DFT results

diamond cubic silicon, carbon on a lattice site neighboring a lattice vacancy (CSi–VSi), charge +1, spin 1/2, about C3v symmetry, nucleus: Si with 4 Si at 2.35 to 2.36 Å, 5.55 Å from the atom with the most spin, mean of 3 alike | hybrid DFT (HSE06) (remark: sensitive to the k-mesh; the isotropic part lacks core polarization) | principal ²⁹Si hyperfine value (smallest in size): -4.32 MHz | principal ²⁹Si hyperfine value (middle in size): -4.72 MHz | principal ²⁹Si hyperfine value (largest in size): -10.3 MHz
4H-silicon carbide (P63mc), tungsten substituting for silicon (WSi), 4H polytype, charge +1, spin 1/2, on the quasi-cubic site of Si, about Cs symmetry, nucleus: Si with 4 C at 1.87 to 1.91 Å, 3.06 Å from the atom with the most spin, mean of 2 alike | hybrid DFT (HSE06) (remark: the isotropic part lacks core polarization) | principal ²⁹Si hyperfine value (smallest in size): -15.3 MHz | principal ²⁹Si hyperfine value (middle in size): -15.6 MHz | principal ²⁹Si hyperfine value (largest in size): -18.1 MHz
β-Si3N4 (P63/m), Pt on Si's site, charge -1, spin 1/2, about C1 symmetry, nucleus: Si with 4 N at 1.65 to 1.75 Å, 3.09 Å from the atom with the most spin | hybrid DFT (HSE06) (remark: the isotropic part lacks core polarization) | principal ²⁹Si hyperfine value (smallest in size): -4.46 MHz | principal ²⁹Si hyperfine value (middle in size): -4.67 MHz | principal ²⁹Si hyperfine value (largest in size): -6.70 MHz